First-principles data

Task: estimate the optB86b-vdW on r2SCAN geometries result for V2N (P-31m).
Answer: formation enthalpy -1.09 eV atom⁻¹
Experiment gives it a formation enthalpy of -264.5 kJ/mol, or -0.9138 eV/atom (298 K).